First-principles data

With DFT (r2SCAN), we obtain for GaAlAg4Y6 (C2/m) a density of states N(E) averaged over approximately E_F ± 0.4 eV of 0.727 states/eV per atom.